Calculated properties

We ran r2SCAN+rVV10 on a single S adatom on Cu(110) (remark: this method missed its lab check on barriers) and found that its surface migration energy by the hopping mechanism, easiest direction is 0.405 eV and its hopping diffusion barrier along the second easiest direction is 1.050 eV. When one adsorbed Ge atom on the bare (110) surface of GaAs is calculated with HSE06//r2SCAN+rVV10 (remark: the same calculation in r2SCAN+rVV10 missed its lab check on barriers), the surface migration energy by the hopping mechanism, easiest direction is 0.442 eV and the hopping diffusion barrier along the second easiest direction is 0.987 eV. When one adsorbed Bi atom on the bare (110) surface of NiAl is calculated with RPBE (remark: the same calculation in r2SCAN+rVV10 missed its lab check on barriers), the surface migration energy by the hopping mechanism, easiest direction is 0.404 eV and the hopping diffusion barrier along the second easiest direction is 0.476 eV. We ran PBEsol on Al_1 on W(100) (remark: the same calculation in r2SCAN+rVV10 missed its lab check on barriers) and found that its surface migration energy by the hopping mechanism, easiest direction is 1.398 eV, its hopping diffusion barrier along the second easiest direction is 1.702 eV and its E_exch, barrier for swapping with a top-layer atom is 1.874 eV. We ran r2SCAN+rVV10 on atomic Ir on a single SnS2 sheet (1T polytype, isolated adatom) (remark: this method missed its lab check on barriers) and found that its surface migration energy by the hopping mechanism, easiest direction is 2.419 eV. We ran r2SCAN+rVV10 on Sb_1 on Fe(100) (remark: this method missed its lab check on barriers) and found that its surface migration energy by the hopping mechanism, easiest direction is 1.241 eV and its E_exch, barrier for swapping with a top-layer atom is 1.422 eV. We ran PBEsol on an adsorbed Sb monomer on the p(2×2) buckled-dimer phase of clean Si(100) (remark: the same calculation in r2SCAN+rVV10 missed its lab check on barriers; the search for paths was incomplete; the adatom is metastable, as it's lower once it enters or rearranges the surface) and found that its surface migration energy by the hopping mechanism, easiest direction is 0.492 eV. When H_1 on Nb(100) is calculated with r2SCAN+rVV10 (remark: this method missed its lab check on barriers), the surface migration energy by the hopping mechanism, easiest direction is 0.275 eV.